First-principles data

| crystal | space group | case | method | remark | result |
|---|---|---|---|---|---|
| Mn2Al5 | P63/mmc | (10-10) surface | DFT (r2SCAN) | - | work function 4.33 eV |
| HfGeAs2 | Pmm2 | - | r2SCAN+rVV10 | - | volume 19.2 Å³ per atom |
| NiAlTaO6 | P2/c | - | r2SCAN+U | - | density 6.60 g/cm³; energy above competing phases 88 meV/atom |
| MgTiO2 | R-3m | (10-11) surface | DFT (r2SCAN) | perhaps lowered by a distortion | surface energy 1.27 J/m² |
| BSnTb3(310) surface | Pm-3m, cubic | - | DFT (r2SCAN) | - | work function 3.02 eV |
| In4Os3TcO14 | R-3m | - | DFT (r2SCAN) | - | volume 11.5 Å³ per atom |
| BaCrO6RuSr | P6_3mc, hexagonal | - | DFT (r2SCAN) | - | energy of formation -2.41 eV per atom |
| FeAlCr2O6 | R3 | - | r2SCAN+U | - | net moment 0.10 μB per atom |